* Nb2CrIr9 (space group P4/mmm), neutral Ir vacancy (site 4 of 4), 48-atom cell: DFT (r2SCAN) average outward breathing displacement of the defect's nearest neighbours -0.023 Å, greatest distance moved by any host atom 0.075 Å
* LaAlTa2O8 (space group Cm, #8), neutral vacant tantalum site (site 1 of 2), periodic cell with 24 atoms: DFT (PBEsol) average outward breathing displacement of the defect's nearest neighbours -0.079 Å, greatest distance moved by any host atom 1.207 Å
* Ca3TaNb3N8 (space group R-3m, #166), neutral tantalum antisite on the niobium site, periodic cell with 30 atoms: DFT (r2SCAN) average outward breathing displacement of the defect's nearest neighbours -0.017 Å, greatest distance moved by any host atom 0.024 Å
* LaY5As6 (space group C2/m, #12), neutral lanthanum antisite on the yttrium site (site 3 of 3), periodic cell with 36 atoms: DFT (r2SCAN) average outward breathing displacement of the defect's nearest neighbours 0.066 Å, greatest distance moved by any host atom 0.072 Å
* La9Co2Sn3 (space group P-3m1, #164), neutral vacant cobalt site, periodic cell with 28 atoms: DFT (r2SCAN) average outward breathing displacement of the defect's nearest neighbours -0.049 Å, greatest distance moved by any host atom 0.116 Å
* NbWSi3C5 (space group P3m1, #156), neutral vacant niobium site, periodic cell with 40 atoms: DFT (r2SCAN) average outward breathing displacement of the defect's nearest neighbours -0.010 Å, greatest distance moved by any host atom 0.109 Å
* Pb6SnSe4Te3 (space group Cm, #8), neutral vacant lead site (site 1 of 6), periodic cell with 42 atoms: DFT (r2SCAN) average outward breathing displacement of the defect's nearest neighbours 0.054 Å, greatest distance moved by any host atom 0.227 Å
* Fe2RhNi9 (space group P4/mmm, #123), neutral vacant nickel site (site 1 of 4), periodic cell with 48 atoms: DFT (PBEsol) average outward breathing displacement of the defect's nearest neighbours -0.026 Å, greatest distance moved by any host atom 0.107 Å